DFT results

O-precovered Ru(0001) (0.25 ML, hcp sites, 2×2), surface Ru atom (bonded to H and 9 Ru; 1.2 Å below the adsorbate-free surface's top heavy atom; one of 3 alike) beside intact adsorbed Hf(NEt2)4, coverage = 0.57/nm2 by r²SCAN ΔSCF on r²SCAN+rVV10 geometries (remark: its lab check passed, but had no case like this) -> Ru 3d5/2 binding energy (referenced to the Fermi level, calibrated to one measured line) 279.58 eV, ΔBE(Ru 3d5/2) vs. the substrate peak -0.42 eV, Ru 3d5/2 BE shift from the substrate line (initial-state part only) -0.40 eV, ΔBE_final(Ru 3d5/2) vs. substrate peak -0.02 eV